Calculations on the 90 O atoms in In-Zn-O in the amorphous phase (In:Zn at. ratio 1:1) (defect-free quenched configuration #1) with r2SCAN meta-GGA (remark: such values missed their lab check; a learned potential made the glass) yield a mean absolute C_Q(¹⁷O) (all sites) of 2.57 MHz, a magnitude of the ¹⁷O quadrupole coupling constant C_Q averaged over the 18 atoms with 3 metal nearest neighbors of 4.28 MHz and a magnitude of the ¹⁷O quadrupole coupling constant C_Q averaged over the 71 atoms with 4 metal nearest neighbors of 2.15 MHz.
With HSE06 on r2SCAN geometries, we obtain for the 96 O atoms in am-InGaZnO4 (defect-free quenched configuration #3) (remark: such values missed their lab check; a learned potential made the glass) a mean absolute C_Q(¹⁷O) (all sites) of 3.96 MHz, a magnitude of the ¹⁷O quadrupole coupling constant C_Q averaged over the 48 atoms with 3 metal nearest neighbors of 5.23 MHz and a magnitude of the ¹⁷O quadrupole coupling constant C_Q averaged over the 48 atoms with 4 metal nearest neighbors of 2.68 MHz.